First-principles data

Compound & Case & Theory & Remark & Result \\
\hline
RhCl(PF3)2 on NH-precovered Rh(211) (7.9 NH/nm²) & 1.78 nm² cell & rev-vdW-DF2 & this method missed its lab check on clean surfaces; an adsorbed state may be short-lived; it may split as it lands & energy of adsorption (negative = exothermic) -2.48 eV \\
SiMe3(OH) adsorbed on bare monoclinic HfO2(-111) & coverage 0.76 per nm², intact & rev-vdW-DF2//r2SCAN+rVV10 & not checked against measurements; at best metastable, as a reacted form is lower in r2SCAN+rVV10 & adsorption energy, defined as E(adsorbate/surface) − E(surface) − E(free adsorbate) -1.42 eV \\
CoCp2 adsorbed on GaN(0001), with OH on three in four of the top Ga atoms and H2O on the rest & coverage 0.95 per nm², intact & HSE06-D3//r2SCAN+rVV10 & not checked against measurements; the program warned about an electronic state; the gap nearly closes, so it's sensitive to the cell and method; the slab has an unscreened polarization field; the surface is metastable, as it has a lower form & adsorption energy, defined as E(adsorbate/surface) − E(surface) − E(free adsorbate) -0.52 eV \\
MoI4 adsorbed on the Si-terminated Mo3Si(110) surface pre-covered by 14.8 H nm⁻² & 1.35 nm² cell & optB88-vdW//rev-vdW-DF2 & the same calculation in rev-vdW-DF2 missed its lab check on clean surfaces; the layer rearranges into a higher form than its reference, and a lower one may exist; an adsorbed state may be short-lived & energy of adsorption (negative = exothermic) -3.06 eV \\
SiH3N(CH3)2 on Si-terminated tetragonal MoSi2(112) with 8.1 preadsorbed Cl atoms per nm² & 1.24 nm² cell & optB88-vdW//rev-vdW-DF2 & the same calculation in rev-vdW-DF2 missed its lab check on clean surfaces; the surface itself rearranges; the layer has a lower arrangement that the search missed; may include a further rebuilding of the surface & energy of adsorption (negative = exothermic) -0.66 eV \\
W(CO)6 on bare tetragonal rutile TiO2(110) & coverage 0.87 per nm², intact & r2SCAN+rVV10 & not checked against measurements; depends on the slab's thickness & adsorption energy, defined as E(adsorbate/surface) − E(surface) − E(free adsorbate) -0.91 eV \\
Sc(N(CH3)2)3 adsorbed on Al/Sc-terminated Al3Sc(111) precovered with 3.4 CH3CH(CH2)CH3 per nm² & 2.03 nm² cell & r2SCAN+rVV10//rev-vdW-DF2 & the same calculation in rev-vdW-DF2 missed its lab check on clean surfaces & energy of adsorption (negative = exothermic) -0.87 eV \\
OH on Si(100)-(2×1) with each dimer atom capped by a single Br & coverage 0.85 per nm², intact & HSE06-D3//r2SCAN+rVV10 & not checked against measurements; a bond of the surface opens & adsorption energy, defined as E(adsorbate/surface) − E(surface) − E(free adsorbate) -2.50 eV \\
Ir(hfac)(CO)2 adsorbed on Ir(211) precovered with 7.7 NH per nm² & 1.82 nm² cell, hfac: hexafluoroacetylacetonate & r2SCAN+rVV10//rev-vdW-DF2 & the same calculation in rev-vdW-DF2 missed its lab check on clean surfaces; an adsorbed state may be short-lived; it may split as it lands & energy of adsorption (negative = exothermic) -2.16 eV \\
SiMe3(NHSiMe3) adsorbed on fluorinated bixbyite Y2O3(111), with 3.1 bridging F per nm² & coverage 0.52 per nm², intact & rev-vdW-DF2//r2SCAN+rVV10 & not checked against measurements & adsorption energy, defined as E(adsorbate/surface) − E(surface) − E(free adsorbate) -0.92 eV \\
HCOOH on unpassivated, bare Cu(100) & coverage 0.99 per nm², intact & rev-vdW-DF2 & the same calculation in r2SCAN+rVV10 missed its lab check & adsorption energy, defined as E(adsorbate/surface) − E(surface) − E(free adsorbate) -0.51 eV \\
Mo(PhMe)2 adsorbed on Mo(110) precovered with 9.1 H per nm² & 1.75 nm² cell & r2SCAN+rVV10//rev-vdW-DF2 & the same calculation in rev-vdW-DF2 missed its lab check on clean surfaces & energy of adsorption (negative = exothermic) -1.98 eV; adsorption energy difference from the bare surface (positive if weaker) 0.36 eV \\
CH3CH(CH3)NH2 adsorbed on the Al/Cu-terminated (001) surface of η2-CuAl, indexed with b < c < a & - & optB88-vdW//rev-vdW-DF2 & the same calculation in rev-vdW-DF2 missed its lab check & energy of adsorption (negative = exothermic) -1.49 eV; formation energy relative to CH4(g), NH3(g) and H2(g) 0.59 eV \\
ZrCl4 on an initially clean, non-crystalline Al2O3 surface & coverage 0.90 per nm², intact & rev-vdW-DF2//r2SCAN+rVV10 & not checked against measurements; one small patch, and a learned potential made the glass; at best metastable, as a reacted form is lower in r2SCAN+rVV10 & adsorption energy, defined as E(adsorbate/surface) − E(surface) − E(free adsorbate) -2.76 eV \\
CF4 adsorbed on bare Ni(111) & coverage 1.20 per nm², intact & rev-vdW-DF2 & the same calculation in r2SCAN+rVV10 missed its lab check & adsorption energy, defined as E(adsorbate/surface) − E(surface) − E(free adsorbate) -0.15 eV \\
cyclohexa-1,3-diene on Ru(0001) bearing 5.9 preadsorbed CH3 per square nanometre & 1.02 nm² cell, chd: 1,3-cyclohexadiene & optB88-vdW//rev-vdW-DF2 & the same calculation in rev-vdW-DF2 missed its lab check on clean surfaces & energy of adsorption (negative = exothermic) -1.36 eV; adsorption energy difference from the bare surface (positive if weaker) 0.93 eV \\